Simulation summary

orthorhombic In4 Ir2 Y5 (#55), neutral indium-on-iridium antisite defect, 44-atom cell | r2SCAN+SOC | density of states within about 0.4 eV of the Fermi level 0.510 states/eV per atom
TaPd2Cu (P4/mmm) | MACE-MPA-0 (machine-learned potential) | formation energy -0.27 eV per atom
monoclinic In1 Se1 Tl1 (100) surface (#12), 16.2 Å film | LDA (remark: doubtful: it includes the strain energy of another functional's geometry) | surface energy 0.36 J/m²
orthorhombic PdSn (110) surface, 9.9 Å film | r2SCAN+SOC (remark: doubtful: it includes the strain energy of another functional's geometry) | surface energy 1.16 J/m²
Y2Sc8AlGaN12 (Cm) | PET-OMat-S+D3(BJ) (machine-learned potential) | formation energy -1.82 eV per atom
tetragonal Al2 Hf2 Ni3 Pd1 (#115), substitutional iron on the nickel site (site 2 of 3), 1 in 12 | r²SCAN | density of states within about 0.4 eV of the Fermi level 0.594 states/eV per atom
tetragonal Ba3 O5 Si1 (#140), substitutional cesium on the barium site (8-fold site), 1 in 12 | DD-r2SCANH | calculated widest gap near the Fermi level 3.958 eV | calculated gap between filled and empty levels 1.216 eV | net spin moment of the cell 1 μB | largest spin moment on one atom 0.422 μB
orthorhombic Cd1 Fr2 Se2 (#72), substitutional mercury on the cadmium site, 1 in 6 | r²SCAN | substitution energy 0.94 eV